DFT results

ZrNi2P2 in I4/mmm, No. 139
functional: HSE12s
remark: without LO-TO splitting
highest optical phonon frequency at Γ: 493 cm-1

Tl3Ga3S3Te2Se in P31m
functional: LDA
minimum optical phonon frequency ω_min at the Γ point (imaginary modes negative): 37.54 cm-1

Zn2PdNi in P4/mmm, No. 123
functional: vdW-DF2
remark: without LO-TO splitting
highest optical phonon frequency at Γ: 195 cm-1

ZrGe2S2Se4 in C2, No. 5
functional: r2SCAN+rVV10
remark: doubtful: it relaxed to a cell whose proportions differ from the given one's by over 8%
harmonic average of the effective mass of holes over crystal directions: 0.722 m_0

BeHgZnS3 in Imm2, No. 44, (100) plane strained biaxially by -0.75%
functional: PBEsol
minimum optical phonon frequency ω_min at the Γ point (imaginary modes negative): 37.36 cm-1

MnCo2Pd in P4mm, at 6 GPa
functional: r²SCAN
remark: without LO-TO splitting
highest optical phonon frequency at Γ: 278 cm-1

Nb3CrMo4 in P4/mmm, No. 123, constrained to the Nb3TiMo4 lattice
functional: r²SCAN
minimum optical phonon frequency ω_min at the Γ point (imaginary modes negative): 56.96 cm-1

In3AsSb2 in P63mc
functional: LDA
remark: doubtful: it includes the strain energy of another functional's geometry
E_form: -0.08 eV/atom

Pd9AgAu2 in P-3m1, No. 164
functional: r2SCAN+SOC
E_form: -0.07 eV/atom

TiAl in Cmcm, No. 63
functional: MACE-MPA-0 (machine-learned potential)
highest Γ-point phonon frequency of the simulation cell: 362.2 cm-1

Mg2HfIn in P4/mmm, No. 123
functional: SOGGA11
Debye temperature Θ_D from the average sound velocity: 290.7 K

Ru5NiAl6 in P4/mmm, No. 123
functional: PET-OMat-S (machine-learned potential)
bulk modulus B: 186 GPa

ScIrGa2 in Cmcm, No. 63, 1.5 GPa
functional: PBEsol
V/N: 16.2 A^3/atom

Ti2V3C4 in C2/m, No. 12, 12 GPa
functional: BLYP
electronic density of states near the Fermi level (within about 0.2 eV): 0.425 states/eV per atom

LaMo2Ga2C in P4/mmm, No. 123, constrained to the LaMo2Si2C lattice
functional: LDA
computed band-gap energy: 0.00 eV

Hf3TiO8 in C2/m, No. 12, (001) plane strained biaxially by -2.4%
functional: RS-DDH
computed band-gap energy: 4.68 eV

CuZn2InS4 in I-42m, No. 121, constrained to the CuZn2GaS4 lattice
functional: MN15
computed E_g^dir: 3.880 eV

TaRu3Ge2 in P4/mmm, -1.6% uniaxial strain along [001]
functional: r²SCAN
minimum optical phonon frequency ω_min at the Γ point (imaginary modes negative): 85.47 cm-1

In3AlN3As in Cm, No. 8
functional: MACE-MPA-0 (machine-learned potential)
V/N: 16.9 A^3/atom

CuNbVO6 in P1, No. 1
functional: PBEsol+SOC
remark: doubtful: the cell and its end members may not have kept one structure
ΔE_mix vs. P-1 CuV2O6 and P-1 CuNb2O6: 33.65 meV per atom

CdMnP in P4/nmm, No. 129
functional: LDA
total magnetic moment per atom: 0.00 μB/atom

Li5Ag in P-62m, No. 189
functional: PBEsol
E_form: -0.09 eV/atom

In3AlN2SbP in Cm
functional: HSE06
computed band-gap energy: 0.00 eV

K2SCl6 in C2/m, No. 12
functional: HISS
computed band-gap energy: 3.14 eV